According to LAK on r2SCAN geometries, an O atom (of a hydroxyl; neighbours Ga at 1.86 Å (which has 5 O), Zn at 2.17 Å (4 O), Zn at 2.28 Å (4 O); H at 0.993 Å; 0.99 Å from the defect) at interstitial H (charge -1; as a hydroxyl; nearest metals Ga at 2.4 Å, Zn at 2.5 Å, Zn at 2.5 Å, Zn at 2.6 Å and Zn at 3.0 Å) in amorphous oxide of Ga and Zn in the atomic ratio 1:2 (remark: such values missed their lab check; a learned potential made the glass; it may ionize in a larger cell; metals trap two of the electrons, and in HSE06 such forms are almost never as stable as charge +1) has a nuclear quadrupole coupling constant C_Q of ¹⁷O of 6.09 MHz and an EFG asymmetry parameter η of 0.76.
According to PBE0-D3(BJ) on r2SCAN+rVV10 geometries, the reaction Si-O + H2O → Si-OH + H-O of one molecule with one Si-O bond in B- and P-doped silica glass with B:P:Si = 3:2:14 (simulated as Si$_{28}$B$_6$P$_4$O$_{75}$) (for one 1.62 Å Si–O bond chosen for its low-energy transition state, attacked Si coordinated by 4 O, leaving O by 2 Si, Si–O–Si angle 133°) (remark: the same calculation in r2SCAN+rVV10 missed its lab check on reaction energies; the glass is a bond-switching model) has a reaction energy relative to the gas-phase molecule and the pristine glass (negative = exothermic) of -0.47 eV.
According to ωB97X-D3(BJ), gaseous AsFBr (name: bromofluoroarsenic) has an interatomic distance d(As-F) of 1.740 Å, an interatomic distance d(As-Br) of 2.295 Å and an angle subtended at As by Br and F of 98 degrees.
According to harmonic transition-state theory on RPBE//rev-vdW-DF2, the dissociation step *CH$_3$CH(CH$_2$)NC(CH$_3$)NCH(CH$_3$)CH$_3$ → *CH$_3$CH(CH$_3$)NC(CH$_3$)N + *CH$_3$CHCH$_2$ on the (110) facet of NiAl terminated by both Al and Ni has a log10(k$_f$/s⁻¹) at 200 °C of 3.7, a log10(k$_f$/s⁻¹) at 300 °C of 5.4, a log10(k$_f$/s⁻¹) at 400 °C of 6.7 and a 300 °C reverse rate constant per site at unit coverages, log10(k/s⁻¹) of 0.5.
At the r²SCAN level, Ba-doped monoclinic Hf$_{0.5}$Zr$_{0.5}$O$_2$ (P21/c) with Ba on 3.12% of cation sites and charge-compensating vacancies on 1.56% of O sites (Zr$_{16}$Hf$_{15}$BaO$_{63}$ SQS supercell, one configuration, matched to the polar phase's (001) plane at +2% biaxial strain, own lowest-energy orientation) (remark: not checked against measurements) shows a ⟨ε^S⟩, static relative permittivity of 19.3, a strain-clamped static permittivity along the film normal, with both the long axis and the twofold axis in the plane of the film of 21.4, an average high-frequency dielectric constant ε$_∞$ of 4.67, a lowest principal low-frequency permittivity at constant strain, electronic plus ionic of 16.4, an intermediate principal component of the static permittivity tensor (clamped) of 19.9 and a largest principal static ε$_r$ at constant strain of 21.5.
At the CCSD(T)//ωB97X-D3(BJ) level, the gas-phase dissociative ionization e⁻ + AlMe2(OAc) → AlMe2 + OAc⁺ (rearranged) + 2 e⁻ (remark: not checked against measurements) shows a thermochemical reaction threshold ΔE(0 K) of 13.76 eV.
At the r2SCAN+rVV10 level, zb-Ga$_{0.75}$Sc$_{0.25}$N:La with La on 16.7% of cation sites (zero pressure, one Ga$_{28}$Sc$_{12}$La$_8$N$_{48}$ SQS) shows a N effective coordination number of 3.6 and a d$_{mean}$(N), bond length of 2.022 Å.
At the PBE0-D3(BJ) level, the gas-phase reaction Al(iPr-amd)I2 → Al(CH3)I2 + CH3CH(CH3)NC(CH3)NCHCH3 (iPr-amd: N,N'-diisopropylacetamidinate) (remark: the same calculation in ωB97M-V missed its lab check on main-group barriers; the saddle lies below the separated products; a bond opens before this saddle, over an unknown barrier) shows a ΔH‡(298 K), single step of 255.1 kJ mol⁻¹ and a one-step entropy of activation (298 K, 1 bar) of -23 J/(mol K).
According to RPBE + defect scattering theory, the $\mathrm{Bi_{Ta}}$ defect in Ta in Im$\bar{3}$m has a residual resistivity increase per at.% of defects, dilute limit of 7.57 μΩ cm per at.%.
At the CCSD(T)//ωB97X-D3(BJ) level, the gas-phase dissociative electron attachment e⁻ + C3F3 → CF2C + CF⁻ (parent molecule: trifluoropropargyl radical) (remark: not checked against measurements) shows a thermochemical reaction threshold ΔE(0 K) of 4.71 eV.
According to r²SCAN, an In atom (neighbours O at 2.10, 2.15, 2.15, 2.16 and 2.28 Å; nearest metal Ga at 3.01 Å; 2.02 Å from the defect) at an O vacancy (charge +1; the missing O was bonded to 2 In and 2 Ga; nearest metals Ga at 1.7 Å, In at 2.0 Å, In at 2.4 Å, Ga at 2.5 Å and Ga at 3.4 Å) in amorphous oxide of In and Ga in the atomic ratio 1:2 (remark: not checked against measurements; a learned potential made the glass; this method's Ga and In couplings were 30 to 70% too small in two measured radicals; the isotropic part lacks core polarization; this form is never the stable one in HSE06) has an A$_{iso}$(¹¹⁵In) of 1107 MHz, a principal ¹¹⁵In hyperfine coupling constant of least magnitude of 1053 MHz, a middle eigenvalue of the In-115 hyperfine matrix (ordered by magnitude) of 1058 MHz and a ¹¹⁵In HFCC (largest-magnitude principal component) of 1212 MHz.
According to r²SCAN, slip by 1/6[11-2] on (111) in Au in Fm-3m (remark: not checked against measurements) has an unstable stacking energy, atoms relaxed only perpendicular to the fault plane of 76.1 mJ/m², a fractional slip displacement at the energy maximum, relaxed only along the plane normal of 0.55, an ideal shear strength (atoms relaxed only normal to the slip plane) of 1.34 GPa and a γ-surface energy at the full slip vector, atoms relaxed only perpendicular to the slip plane of 31.0 mJ/m².
At the transition-state theory on optB88-vdW//r2SCAN+rVV10 level, the reaction [C2H3O2]* + Hf(NO3)4 → NO3* + [C2H3O2]Hf(NO3)3 at a full inhibitor layer of acetic acid (bound by AcOH + OH* → C2H3O2* + H2O; 3.4 per nm²), less one molecule per cell, on a-SiO$_2$ with a surface OH coverage of 4.1 per nm² (in-plane cell area 1.45 nm², pressure of the gas 10 Pa) (remark: not checked against measurements; one patch of a glass that a learned potential made; the slab has a lower form; with estimated vibrations) shows a lg(k/s⁻¹) for the reaction starting from the adsorbed state, 250 °C of -6.1.
According to r²SCAN, ZrO$_2$ in the polar orthorhombic Pca2_1 structure with Ga replacing 3.12% and Sc replacing 3.12% of the cations, charge-balanced by vacancies on 1.56% of the O sites (zero pressure, one Zr$_{30}$GaScO$_{63}$ SQS) (remark: not checked against measurements) has an average high-frequency dielectric constant ε$_∞$ of 4.98.
According to CCSD(T)//PBE0-D3(BJ), the gas-phase reaction ZnH(NHtBu) → ZnH(NH2) + Me2C=CH2 (remark: not checked against measurements) has a one-step activation enthalpy at 298 K of 273.9 kJ mol⁻¹.
At the r2SCAN + T-matrix and Boltzmann transport level, Na on B's site in BN in F-43m (charge -2, no free-carrier scattering) (remark: this method missed its lab check on dopants that give free carriers; the defect's scattering is probably a little low) shows a κ$_{ph}$ (T = 300 K, n$_{def}$ = 1 × 10¹⁷ cm⁻³) of 811 W/(m·K), a κ$_{ph}$ (T = 300 K, n$_{def}$ = 1 × 10¹⁸ cm⁻³) of 785 W/(m·K), a κ$_L$ at 300 K with 1 × 10¹⁹ defects/cm³ of 647 W/(m·K), a 300 K lattice thermal conductivity at a defect density of 1E20 cm-3 of 341 W/(m·K) and a κ$_{lat}$(300 K) at a defect concentration of 1×10²¹ cm⁻³ of 121 W/(m·K).
According to HSE06 on r2SCAN geometries, a Ga atom (bonded to 4 O; 3.03 Å from the defect) at interstitial H (charge -1; as a hydroxyl; nearest metals Ga at 2.5 Å, Zn at 2.6 Å, Ga at 2.6 Å, In at 2.8 Å and Ga at 3.0 Å) in amorphous InGaZnO$_4$ generated with a cooling rate of 270 K/ps (remark: such values missed their lab check; a learned potential made the glass; metals trap two of the electrons, and in HSE06 such forms are almost never as stable as charge +1; includes a lasting rearrangement of the glass) has a ⁷¹Ga NMR quadrupolar coupling parameter C_Q of 21.5 MHz.
At the PBEsol (partly with r2SCAN force constants) + T-matrix level, interstitial Fe in zinc-blende GeSi in F-43m (ordered model, neutral, 2 unpaired electrons) (remark: not checked against measurements; leaves out scattering by the defect's spin or reorientation; from a small supercell, whose images affect the defect strongly; the real, disordered material conducts heat much less well) shows a frequency of resonant phonon scattering of 4.4 THz.
At the r2SCAN+rVV10 level, the etch reaction InF3(s) + Hacac(g) → InF2(acac)(g) + HF(g) of InF$_3$(s) in R-3c shows an overall energy of reaction per atom etched of 2.72 eV.
According to r2SCAN+rVV10, a Si atom (in SiH; bonded to H, and to 3 Rh of the surface) of reacted SiH2I2 (split into SiH (on Rh), H (on Rh) and 2 × I (on Rh)) on bare Rh(111) (coverage 1.01 per nm²) (remark: other products may be lower) has an interatomic distance between bonded Si and H atoms of 1.49 Å, a shortest Si–Rh_surf bond distance of 2.27 Å, a longest Si–Rh(surf) bond length of 2.29 Å and a height above the topmost non-hydrogen atom of the adsorbate-free surface of 1.7 Å.
According to ωB97M-V//r2SCAN+rVV10, atomic O on bare beta-Si$_3$N$_4$(0001) (at an adsorbate coverage of 0.67 per square nanometre) (remark: not checked against measurements; the surface is metastable, as it has a lower form; a bond of the surface opens) has an E$_{ads}$ (negative for stable adsorption) of -4.39 eV and a binding energy relative to ½ O$_2$ (negative = more stable than ½ O$_2$) of -1.72 eV.
According to r2SCAN+rVV10, a single W atom adsorbed on monolayer WS$_2$ (remark: the adatom is metastable, as it's lower once it enters or rearranges the surface) has a nearest-neighbor S distance at the lowest-energy site of 2.42 Å, a height h at the preferred adsorption site, above the top atom of the clean surface of 1.55 Å, a QTAIM (Bader) charge at the minimum-energy site of 0.62 e and an absolute Hirshfeld spin moment of the adatom at its most stable site of 4.05 Bohr magnetons.
At the PBEsol with a finer k-mesh on r2SCAN+rVV10 geometries level, a metal–ferroelectric–metal stack (P4mm PbTiO$_3$ (001) film, NiAl (001) electrodes with Ni termination, short-circuited) (17 cation layers, PbO-terminated, CsCl-type NiAl strained to match the film, abrupt interfaces, single domain) (remark: the same calculation in r2SCAN+rVV10 missed its lab check; a band edge may be pinned at the Fermi level; includes any change in the interface's bonding) shows a ΔΦ$_B$ for electrons (P away from electrode − P toward electrode) of 0.61 eV.
According to rev-vdW-DF2, Al$_3$Zr(103) in I4/mmm (outer planes as cut: Al/Zr/Al/Zr at depths of 0.0/0.4/0.8/1.3 Å, axes: 4.0 × 4.0 × 17.3 Å) (remark: not checked against measurements) has an E$_{vac}$ − E$_F$ of 4.08 eV. Measurements on Al3Zr (phase not stated) find a work function of 3.31 eV (1400 K, approximate).